First-principles data

Na2O2 in P-62m was studied in r2SCAN, where its theoretical band-gap energy equals 2.50 eV.